Computed values

formula & method & nearest-neighbor Mo–Ta distance [Å] \\
\hline
substitutional Mo at the Ta site 0.8 Å below the Si-terminated TaSi$_{2}$(10$\bar{1}$2) surface & rev-vdW-DF2 & 3.12 \\